Computed values

## SrLaRu2Ge2 (P4mm)
OFR2 results
density of states within about 0.2 eV of the Fermi energy: 0.739 states/eV per atom

## InAuSb (F-43m), on the lattice of InNiSb
r2SCAN results
density of states within about 0.2 eV of the Fermi energy: 0.494 states/eV per atom
average Fermi velocity: 8.167 10⁵ m/s

## anti-rutile dititanium nitride, under biaxial strain of -1.2% in the (100) plane
PBEsol results
density of states within about 0.2 eV of the Fermi energy: 0.469 states/eV per atom
energy difference ΔE with respect to the unstrained lattice: 3.815 meV per atom
average in-plane stress (tensile positive): -4.103 GPa

## Al3Cu2Co2 (C2/m)
MS1 results
density of states within about 0.2 eV of the Fermi energy: 0.473 states/eV per atom